Computed values

Crystal & System & Functional & Remark & Energy with respect to the mean of the two adjacent charge states (positive means this state is never stable) [eV] \\
\hline
InGaZnO$_{4}$ (amorphous) & O vacancy holding two H (charge +1; as two H on metals; the missing O was bonded to 1 Ga and 3 Zn; nearest metals Zn at 1.8 Å, Zn at 1.9 Å, Zn at 2.6 Å, Ga at 3.1 Å and In at 3.4 Å) & DFT-HSE06 & not checked against measurements; a learned potential made the glass; the structure isn't a minimum in HSE06 & 2.22 \\